| formula | space group | case | expt. | theory | remark | result |
|---|---|---|---|---|---|---|
| BiMg8 | No. 139 | neutral vacancy on the Mg sublattice (V(Mg)) (next to 2 Bi and 10 Mg), 72-atom cell, Mg-rich | - | PET-OMat-S (machine-learned potential) | - | energy of formation 0.54 eV |
| Ag2CrBr6 | R-3 | - | - | DFT-HSE06 | - | calculated E_g 0.00 eV |
| C15 Ir2Yb | - | neutral vacancy on the Yb sublattice (V(Yb)), 24-atom cell | - | DFT-HSE06 | doubtful: the average over energy may be far from the value at the Fermi level itself, and can even change the other way | density of states within about 0.4 eV of the Fermi energy 0.513 states/eV per atom |
| At4MgSn | No. 12 | - | - | r2SCAN+rVV10 | doubtful: it includes the strain energy of another functional's geometry | enthalpy of formation -0.91 eV/atom |
| Tl2Se3 | C2/c | (010) surface, 12.6 Å film | - | GAM | - | ionisation energy 4.36 eV |
| CrMo2N6W2Zr | No. 149 | - | - | DFT-PBEsol | - | V/N 9.9 Å³/atom |
| Ba4Si2Te5S3 | P1 | - | - | PET-OMat-S (machine-learned potential) | - | compression modulus 22 GPa |
| L12 TaRh3 | Pm-3m | Sn substituting for Ta, 1 in 8 | - | OFR2 | - | density of states within about 0.4 eV of the Fermi energy 0.647 states/eV per atom |
| (1 1 0)-oriented Al3Fe4Mn surface | No. 123 | 4.0 Å film | - | DFT-PBEsol | - | density of states within about 0.2 eV of the Fermi energy 0.903 states/eV per atom; spin polarization near the Fermi level -27.35 %; largest single-site spin moment (m_max) 3.324 μ_B |
| Ga2Hf6N | No. 225 | - | - | DFT-PBEsol | - | density of states within about 0.4 eV of the Fermi energy 0.752 states/eV per atom; G_VRH 44.64 GPa; Hill Young's modulus E_H 121.3 GPa; C11 175.0 GPa; C12 126.6 GPa; C44 67.18 GPa |
| Ti3InS6 | R-3 | - | - | DFT-PBEsol | - | C33 18.46 GPa; C44 11.94 GPa; polycrystalline Poisson's ratio ν (Hill average) 0.163; v_L (polycrystal) 4.008 km s⁻¹; polycrystalline shear wave velocity 2.544 km s⁻¹; Debye temperature Θ_D from the average sound velocity 300.3 K |
| (1 0 0)-oriented Co2Pt surface | No. 12 | 15.4 Å film | - | DFT-PBEsol | - | surface formation energy 2.60 J/m^2 |
| sphalerite-type cadmium(II) selenide | - | Ti dopant on a Cd site (Ti(Cd)), 1 in 16 | undoped CdSe (zincblende, F-43m): band gap 1.7 eV (300 K) | GAM | - | calculated largest eigenvalue gap in the neighborhood of the Fermi level 0.910 eV; calculated energy separation between the highest filled and lowest empty states 0.000 eV |
| (1 0 0)-oriented FrH5Rb4 surface | No. 71 | 4.2 Å film | - | DFT-HSE06 | - | ionisation energy 3.80 eV |
| nickel monoboride (NiB) | No. 62 | (1 1 0)-oriented surface, 7.8 Å film | - | BEEF-vdW | - | density of states within about 0.2 eV of the Fermi energy 0.410 states/eV per atom |
| Ir3MgV2 | No. 123 | - | - | DFT-r2SCAN | - | lattice parameter a 2.835 Å; unit cell dimension c 10.57 Å; ρ 13.74 g/cm^3; ⟨d_NN⟩ 2.612 Å; shortest interatomic distance 2.553 Å |
| Al2Co4ScZr | No. 123 | - | - | DFT-PBEsol | - | mixing energy relative to ZrCo2Al and ScCo2Al in the Pm-3m structure 3.103 meV atom⁻¹; polycrystalline Poisson's ratio ν (Hill average) 0.317; v_L (polycrystal) 6.037 km s⁻¹; polycrystalline shear wave velocity 3.125 km s⁻¹; Debye temperature Θ_D from the average sound velocity 440.7 K |
| Mo2Si6Ta | No. 21 | neutral vacancy on the Si sublattice (V(Si)) (next to 2 Mo, 5 Si and 3 Ta), 36-atom cell, from the pure elements | - | r2SCAN+SOC | doubtful: it includes the strain energy of another functional's geometry | energy of formation 1.84 eV |
| Ga3In5Se4Te4 | No. 8 | neutral vacancy on the In sublattice (V(In)) (site 5 of 5), 48-atom cell | - | r2SCAN+D3(BJ) | doubtful: the moment doesn't fit the electron count, so bands are partly filled on this k-mesh | M_tot per cell 0.846 μ_B; largest single-site spin moment (m_max) 0.201 μ_B |
| AuY2Zn | No. 123 | neutral vacancy on the Au sublattice (V(Au)), 32-atom cell, from the pure elements | - | DFT-PBEsol | - | energy of formation 2.18 eV |
| AlNb2Sb3 | No. 115 | Bi dopant on a Sb site (Bi(Sb)) (8-fold site), 1 in 24 | - | SG4 | - | energy of substitution 1.12 eV |
| Cl6CrRbV | No. 149 | - | - | DFT-PBEsol | - | G_VRH 9.86 GPa; Hill Young's modulus E_H 25.70 GPa; C11 47.99 GPa; C12 20.06 GPa; C13 12.47 GPa; C33 24.52 GPa |
| PtS8Se2Sn4 | No. 156 | - | - | rVV10 | - | enthalpy of formation -0.45 eV/atom |
| SrLaAu3 | Cmcm | (110) surface, 7.9 Å film | - | vdW-DF3-opt1 | - | work function 3.06 eV |